Computed values

* am-InGaZnO4, In atom (with a share of the trapped electrons; neighbours O at 2.11, 2.27, 2.32, 2.40 and 2.44 Å; nearest metal Ga at 2.65 Å; 2.29 Å from the defect) at an O vacancy holding one H (charge -1; as H on metal; the missing O was bonded to 3 In and 1 Ga; nearest metals Ga at 2.0 Å, Ga at 2.2 Å, In at 2.3 Å, In at 2.3 Å and In at 2.9 Å): r2SCAN ΔSCF (remark: not checked against measurements; a learned potential made the glass; metals trap two of the electrons, and in HSE06 such forms are almost never as stable as charge +1; includes a lasting rearrangement of the glass; without the cell's charged background, about 0.2 eV higher per unit of positive charge) core-level In 3d binding-energy shift (relative to its element's mean in the defect-free film) -0.23 eV